BEEF-vdW on rev-vdW-DF2 geometries run on pristine (111) facet of Cu, ordered monolayer of the sulfonic acid C6H6O3S (R-SO3H → RSO3* + ½ H2, R = phenyl), 2-molecule cell, 4.55 molecules/nm² (remark: this kind of calculation missed its lab check; such changes were mostly too negative) finished: ΔWF upon coating = -2.06 eV